{"formula": "monoclinic HfO2", "sg": "No. 14", "case": "Nb-on-Hf substitution, charge -1, spin 1, about C1 symmetry, nucleus: Hf with 7 O at 2.04 to 2.27 Å, 3.41 Å from the atom with the most spin, mean of 2 alike", "xc": "PBEsol on HSE06 geometries", "remark": "hardly checked against measurements for such a metal; the isotropic part lacks core polarization", "isotropic component of the ¹⁷⁷Hf hyperfine tensor [MHz]": 7.05, "axial part (A∥ − A_iso)/2 of the ¹⁷⁷Hf hyperfine tensor [MHz]": -0.14}
{"formula": "ordered Hf0.5Zr0.5O2", "sg": "No. 7", "case": "C-on-O substitution, polar orthorhombic phase, Hf and Zr in alternate (001) planes, charge -1, spin 1/2, on the O site with 2 Hf and 2 Zr at a mean 2.19 Å, about C1 symmetry, nucleus: Hf with 6 O at 2.08 to 2.31 Å and 1 C at 2.23 Å, 2.23 Å from the atom with the most spin", "xc": "r2SCAN on HSE06 geometries", "remark": "this charge is never the stable one; the isotropic part lacks core polarization", "isotropic component of the ¹⁷⁷Hf hyperfine tensor [MHz]": 74.7, "axial part (A∥ − A_iso)/2 of the ¹⁷⁷Hf hyperfine tensor [MHz]": 11.4}